Computed values

We ran DFT-PBEsol on ZnCd3Te4 in P-43m (remark: doubtful: it includes the strain energy of another functional's geometry) and found that its mixing enthalpy with respect to F-43m CdTe and F-43m ZnTe is 6.699 meV atom⁻¹.